formula, case, theory, remark, "reaction energy per molecule (from the uncoated surface and the gas, negative if favourable) [eV]", "reaction energy per area (from the uncoated surface and the gas, negative if favourable) [eV/nm²]"
bare Cu(100), "ordered monolayer of the thiol C18H38S (R-SH → RS* + ½ H2, R = octadecyl), 3.94 molecules per nm², 1 per cell", rev-vdW-DF2, not checked against measurements; without the metal adatoms that real thiolates bind, -2.91, -11.5